DFT results

TaPtB [Cmcm] was studied in r2SCAN meta-GGA, where its density of states at the Fermi level with spin-orbit coupling equals 0.30 per eV per atom and its spin-orbit-corrected cohesive energy E_coh equals 7.06 eV/atom.
Ta4AuGaC2 [P-6m2] was studied in r2SCAN meta-GGA, where its density of states at the Fermi level with spin-orbit coupling equals 0.35 per eV per atom.
Ba2PdSn6 [P-3m1] was studied in r2SCAN meta-GGA, where its density of states at the Fermi level with spin-orbit coupling equals 0.37 per eV per atom.
Within r2SCAN meta-GGA, Ta3MoS6 [P6322] is found to have a density of states at the Fermi level with spin-orbit coupling of 0.11 per eV per atom.
Within r2SCAN meta-GGA, Ni7Pt4Ge [Cm] is found to have a density of states at the Fermi level with spin-orbit coupling of 0.83 per eV per atom.
Within r2SCAN meta-GGA, BaAuIn3 [I4mm] is found to have a density of states at the Fermi level with spin-orbit coupling of 0.39 per eV per atom.
Ta2AuAl [I4/mmm] was studied in r2SCAN meta-GGA, where its density of states at the Fermi level with spin-orbit coupling equals 0.45 per eV per atom.
Within r2SCAN meta-GGA, La2NiPt3As4 [P-4m2] is found to have a density of states at the Fermi level with spin-orbit coupling of 0.30 per eV per atom.
V6SnSb [Pm-3] was studied in r2SCAN meta-GGA, where its density of states at the Fermi level with spin-orbit coupling equals 0.87 per eV per atom.
FePt2 [P63/mmc] was studied in r2SCAN meta-GGA, where its density of states at the Fermi level with spin-orbit coupling equals 0.67 per eV per atom and its spin-orbit-corrected cohesive energy E_coh equals 5.19 eV/atom.
Within r²SCAN+rVV10, TaMoTe4 [Pm] is found to have a density of states at the Fermi level with spin-orbit coupling of 0.55 per eV per atom.
Within r2SCAN meta-GGA, V12Ga3Sb [Pmmm] is found to have a density of states at the Fermi level with spin-orbit coupling of 0.97 per eV per atom.
Within r2SCAN meta-GGA, TiW [Cmmm] is found to have a density of states at the Fermi level with spin-orbit coupling of 1.15 per eV per atom and a spin-orbit-corrected cohesive energy E_coh of 6.09 eV/atom.
Within r2SCAN meta-GGA, La2MgAu4Ge3 [P-4m2] is found to have a density of states at the Fermi level with spin-orbit coupling of 0.33 per eV per atom.
Ca4Pd3Sb8 [P-4m2] was studied in r²SCAN+rVV10, where its density of states at the Fermi level with spin-orbit coupling equals 0.51 per eV per atom.
Within r2SCAN meta-GGA, YPt6Ge [P4/mmm] is found to have a density of states at the Fermi level with spin-orbit coupling of 0.48 per eV per atom.
Within r2SCAN meta-GGA, Zr3Au4Zn2 [C2/m] is found to have a density of states at the Fermi level with spin-orbit coupling of 0.34 per eV per atom.
Hf3Ir6Si5 [Pmmn] was studied in r2SCAN meta-GGA, where its density of states at the Fermi level with spin-orbit coupling equals 0.25 per eV per atom and its spin-orbit-corrected cohesive energy E_coh equals 6.66 eV/atom.
Hf2PdAu3 [P4mm] was studied in r2SCAN meta-GGA, where its density of states at the Fermi level with spin-orbit coupling equals 0.22 per eV per atom.
Zr5InPb3 [P63/mcm] was studied in r2SCAN meta-GGA, where its density of states at the Fermi level with spin-orbit coupling equals 0.58 per eV per atom.
Within r2SCAN meta-GGA, Hf4Co5Zn [P4/mmm] is found to have a density of states at the Fermi level with spin-orbit coupling of 0.46 per eV per atom and a spin-orbit-corrected cohesive energy E_coh of 5.21 eV/atom.
Within r2SCAN meta-GGA, La2Ag2Sn [Immm] is found to have a density of states at the Fermi level with spin-orbit coupling of 0.78 per eV per atom.
Within r²SCAN+rVV10, LiTl2CuSe4 [I-4] is found to have a density of states at the Fermi level with spin-orbit coupling of 0.00 per eV per atom.
HfMnZn11 [C2/m] was studied in r2SCAN meta-GGA, where its density of states at the Fermi level with spin-orbit coupling equals 0.24 per eV per atom and its spin-orbit-corrected cohesive energy E_coh equals 2.06 eV/atom.
Within r2SCAN meta-GGA, Tb3Ir3Ga8 [Immm] is found to have a density of states at the Fermi level with spin-orbit coupling of 0.43 per eV per atom.
YSc2AuC [P4/mmm] was studied in r2SCAN meta-GGA, where its density of states at the Fermi level with spin-orbit coupling equals 0.58 per eV per atom.
Within r2SCAN meta-GGA, Ni4Ir3Zn [C2/m] is found to have a density of states at the Fermi level with spin-orbit coupling of 0.92 per eV per atom and a spin-orbit-corrected cohesive energy E_coh of 4.90 eV/atom.
Within r2SCAN meta-GGA, Mg8RhBi2 [C2/m] is found to have a density of states at the Fermi level with spin-orbit coupling of 0.32 per eV per atom.
Within r2SCAN meta-GGA, ordered Ta0.5Nb0.5W2Mo [P-4m2] is found to have a density of states at the Fermi level with spin-orbit coupling of 0.43 per eV per atom.
Within r2SCAN meta-GGA, HfMoCr4 [F-43m] is found to have a density of states at the Fermi level with spin-orbit coupling of 0.88 per eV per atom.
Within r2SCAN meta-GGA, Ta5NbRu6 [Immm] is found to have a density of states at the Fermi level with spin-orbit coupling of 0.64 per eV per atom and a spin-orbit-corrected cohesive energy E_coh of 7.13 eV/atom.
Y3IrPdAl2Sn2 [Amm2] was studied in r2SCAN meta-GGA, where its density of states at the Fermi level with spin-orbit coupling equals 0.41 per eV per atom.